Calculated properties

CoNi2Ga3 (P4/mmm), at 6 GPa; DFT-r2SCAN; DOS near E<sub>F</sub> (about ±0.2 eV) 0.464 states/eV per atom
CuAg (P-6m2); DFT (LDA); DOS near E<sub>F</sub> (about ±0.2 eV) 0.298 states/eV per atom; average electron speed at the Fermi level 11.24 10⁵ m/s; Hill shear modulus 44.68 GPa; Young's modulus (Voigt–Reuss–Hill average) 122.2 GPa; elastic tensor component C<sub>11</sub> 212.8 GPa; elastic tensor component C<sub>12</sub> 137.2 GPa
ScZnGa5 (P4/mmm), on the lattice of YZnGa5; DFT-r2SCAN; DOS near E<sub>F</sub> (about ±0.2 eV) 0.332 states/eV per atom
Si3C2 (Cm), +0.8% biaxial strain in the (001) plane; DFT-r2SCAN; DOS near E<sub>F</sub> (about ±0.2 eV) 0.136 states/eV per atom; strain energy E<sub>s</sub> 1.369 meV atom⁻¹; average in-plane stress (tensile positive) 2.277 GPa
Sc2RhZn (Fm-3m); DFT (LDA); DOS near E<sub>F</sub> (about ±0.2 eV) 0.630 states/eV per atom; average electron speed at the Fermi level 5.134 10⁵ m/s
TaNbMo<sub>4</sub> (#164); DFT-PBEsol; DOS near E<sub>F</sub> (about ±0.2 eV) 0.502 states/eV per atom; Hill shear modulus 101.9 GPa; Young's modulus (Voigt–Reuss–Hill average) 269.5 GPa; elastic tensor component C<sub>11</sub> 386.5 GPa; elastic tensor component C<sub>12</sub> 178.6 GPa; elastic tensor component C<sub>13</sub> 198.8 GPa
In<sub>3</sub>GaP<sub>3</sub>Bi (#25); MS0; DOS near E<sub>F</sub> (about ±0.2 eV) 0.029 states/eV per atom
MoPdNi<sub>2</sub>Ge<sub>2</sub> (#99), uniaxial [001] strain of -1%; TPSS; DOS near E<sub>F</sub> (about ±0.2 eV) 0.831 states/eV per atom
Al<sub>3</sub>N<sub>2</sub>As (#119); DFT-PBEsol; DOS near E<sub>F</sub> (about ±0.2 eV) 0.120 states/eV per atom; intraband plasma energy for polarisation parallel to the c axis 1.121 eV; ρλ product along [001] 148.8 10⁻¹⁶ Ω m²
MnCo<sub>5</sub>Pd<sub>2</sub> (#139); AM05; DOS near E<sub>F</sub> (about ±0.2 eV) 1.121 states/eV per atom; spin polarization around the Fermi energy -63.56 %; highest spin moment of any atom 3.246 μB
CuAuSn (#139), uniaxially strained by +4.5% along [110], zero transverse strain; r2SCAN+SOC; DOS near E<sub>F</sub> (about ±0.2 eV) 0.305 states/eV per atom; strain energy E<sub>s</sub> 13.02 meV atom⁻¹; tension-positive uniaxial stress 4.516 GPa
CuGaAl (#129); TPSS; DOS near E<sub>F</sub> (about ±0.2 eV) 0.282 states/eV per atom; structural energy difference relative to the F-43m form 5.72 meV atom⁻¹